Computed values

cubic YIn7 (Fm-3m), point defect Cd_In (next to 10 In and 2 Y), 1 in every 28 substituted by LDA → DOS within ~0.4 eV of EF 0.482 states/eV per atom
tetragonal ordered Ta3W0.5Mo0.5 (I4/mmm), neutral point defect V_Mo, periodic cell with 32 atoms by GGA-PBEsol → DOS within ~0.4 eV of EF 1.050 states/eV per atom
trigonal NbW3S6Se2 (P3m1) by LDA → DOS within ~0.4 eV of EF 0.207 states/eV per atom
orthorhombic Ca2In8Sn (Cmmm), point defect Sc_Ca, 1 in every 6 substituted by optPBE-vdW → DOS within ~0.4 eV of EF 0.517 states/eV per atom
orthorhombic Mg4La3Ag4 (Immm) by GGA-PBEsol → DOS within ~0.4 eV of EF 0.866 states/eV per atom
Li3SrNb4O12 (Im-3), neutral O vacancy, 40-atom cell by r²SCAN+rVV10 → DOS within ~0.4 eV of EF 0.195 states/eV per atom
monoclinic MoGa5 (C2/c), point defect Sn_Ga (10-fold site), 1 in every 30 substituted by optPBE-vdW → DOS within ~0.4 eV of EF 0.311 states/eV per atom
CaNiN (P42/mmc) by GGA-PBEsol → DOS within ~0.4 eV of EF 0.470 states/eV per atom
trigonal Pd9Sn2Pb (P-3m1) by HSE → DOS within ~0.4 eV of EF 0.219 states/eV per atom
tetragonal Mo5Ir4Rh (P4/mmm), point defect W_Mo (site 2 of 3), dopant: W, 4% by r²SCAN+SOC → DOS within ~0.4 eV of EF 0.560 states/eV per atom
anti-Th3P4-type Yb4As3 by SCAN → DOS within ~0.4 eV of EF 0.609 states/eV per atom
tetragonal Fe9Co2Pt (P4/mmm) by HSE03 → DOS within ~0.4 eV of EF 0.332 states/eV per atom, spin polarization near EF -38.90 %, largest local magnetic moment (spin contribution) 3.172 μB
hexagonal SnMoTe4 (P-6m2), neutral point defect Te_Sn, periodic cell with 24 atoms by HSE12s → DOS within ~0.4 eV of EF 0.311 states/eV per atom
tetragonal ScFe4Si2 (P4_2/mnm), neutral point defect V_Fe, periodic cell with 28 atoms by HSE → DOS within ~0.4 eV of EF 0.433 states/eV per atom, spin polarization near EF -22.68 %, total spin moment ms of the cell 37.33 μB, largest local magnetic moment (spin contribution) 2.825 μB
V12MnAl3 (Pmmm) by SG4 → DOS within ~0.4 eV of EF 1.169 states/eV per atom
PdNi5PtGe4 (P3m1), In substituting for Ge (8-fold site), 1 in 12 by HSE12s → DOS within ~0.4 eV of EF 0.312 states/eV per atom
orthorhombic NdPdPb2 (Cmcm) by GGA-PBEsol (remark: doubtful) → DOS within ~0.4 eV of EF 1.864 states/eV per atom
Au (Fm-3m), W substituting for Au, 1 in 27 by vdW-DF-cx → DOS within ~0.4 eV of EF 0.512 states/eV per atom
tetragonal HfZr3Ir4Sb4 (P-42m) by HSE12s+SOC → DOS within ~0.4 eV of EF 0.126 states/eV per atom, ΔE_mix vs. P-42m HfIrSb and P-42m ZrIrSb -14.73 meV/atom
orthorhombic Ru5CuAl6 (Immm), neutral point defect N_i, periodic cell with 24 atoms by r²SCAN+rVV10 → DOS within ~0.4 eV of EF 0.338 states/eV per atom
trigonal CoAg (P-3m1), point defect Cd_Ag (site 3 of 3), dopant: Cd, 16.7% by LDA → DOS within ~0.4 eV of EF 0.878 states/eV per atom, spin polarization near EF -55.02 %, total spin moment ms of the cell 9.458 μB, largest local magnetic moment (spin contribution) 1.677 μB
cubic MgTl2CoF6 (Fm-3m), point defect Ga_Co, 1 in every 4 substituted by GGA-PBEsol → DOS within ~0.4 eV of EF 0.315 states/eV per atom, spin polarization near EF -100 %, total spin moment ms of the cell 8 μB, largest local magnetic moment (spin contribution) 2.409 μB
trigonal Sr3NiAl3Ge2 (P31m), neutral point defect Al_i, periodic cell with 27 atoms by GGA-PBEsol → DOS within ~0.4 eV of EF 0.332 states/eV per atom
tetragonal La2Rh4AuAs3 (P-4m2) by HISS (remark: doubtful: the average over energy may be far from the value at the Fermi level itself, and can even change the other way) → DOS within ~0.4 eV of EF 0.333 states/eV per atom
tetragonal NiCu2In (P4/mmm), point defect Cd_In, 1 in every 8 substituted by r²SCAN → DOS within ~0.4 eV of EF 0.424 states/eV per atom
tetragonal Mg7InSn2 (I4/mmm), neutral point defect Mg_Sn, periodic cell with 30 atoms by r²SCAN → DOS within ~0.4 eV of EF 0.276 states/eV per atom
tetragonal Ta4VC5 (I4/mmm), point defect P_C (next to 6 Ta), 1 in every 25 substituted by HSE (remark: doubtful: the cells may differ in a second way, such as a distortion that only some of them made, so their differences needn't come from the stated change) → DOS within ~0.4 eV of EF 0.306 states/eV per atom
tetragonal Nb5MoSn2 (P-4m2) by BEEF-vdW → DOS within ~0.4 eV of EF 1.038 states/eV per atom
rhombohedral Pt3Cu5 (R-3m), point defect Ni_Pt, 1 in every 12 substituted by GGA-PBEsol → DOS within ~0.4 eV of EF 0.561 states/eV per atom
Mn2CoPtNi8 (P2/m), neutral Ni-on-Mn antisite, 24-atom cell by HSE → DOS within ~0.4 eV of EF 0.269 states/eV per atom, spin polarization near EF -16.39 %, total spin moment ms of the cell 29.84 μB, largest local magnetic moment (spin contribution) 3.865 μB
orthorhombic Sc5AsSe4 (Immm), neutral point defect V_Sc (site 2 of 3), periodic cell with 30 atoms by GGA-PBEsol → DOS within ~0.4 eV of EF 0.477 states/eV per atom
orthorhombic ZrNbSb (Fmmm) by r²SCAN+SOC → DOS within ~0.4 eV of EF 0.504 states/eV per atom